r²SCAN predicts that FeNiGe (space group Cmcm) has an average volume per atom of 12.1 Å³/atom.
r2SCAN+U gives FeMgMo₂O₈ (space group P2) a maximum atomic magnetic moment μ_max of 3.46 μB, a saturation magnetisation μ_0M_s of 0.00 T and a ferromagnetic stabilization energy relative to the lowest competing magnetic order of -2 meV per magnetic atom.